Simulation summary

According to GW (G0W0 from LDA), tetragonal HfO2 (+3% biaxial strain parallel to (110)) has a calculated band gap of 6.4 eV. Experiment gives unstrained HfO2 (monoclinic, P21/c) a band gap of 5.8 eV.
At the PBE level, LiAgSe (space group P4/nmm) (-1% biaxial strain in the (001) plane) shows a calculated band gap of 0.4 eV.
According to r2SCAN, tetragonal F2 Pb1 (space group No. 136) has a calculated band gap of 4.0 eV. As measured, F2 Pb1 (phase not stated) has a band gap of 5.8 eV (300 K).
According to PW91, Hg2ZnS2Se (space group P3m1) (on the lattice of Cd2ZnS2Se) has a calculated band gap of 0.0 eV.
According to PBEsol, CdSnO3 (space group R32) (+2.25% uniaxial strain along [1-100]) has a calculated band gap of 0.4 eV. As measured, unstrained CdSnO3 (perovskite) has a band gap of 3.0 eV.
At the PBE level, tetragonal In1 La1 O4 Pd1 (space group No. 107) (under 8 GPa) shows a calculated band gap of 0.0 eV.
At the LDA level, orthorhombic Ba1 O6 Sn1 Sr1 Ti1 (space group No. 47) (uniaxial strain ∥ [001]: +0.5%) shows a calculated band gap of 2.4 eV.
At the HSE06 level, a sheet of GeSb2Te4 (+2% biaxial strain in its plane) shows a calculated band gap of 0.4 eV.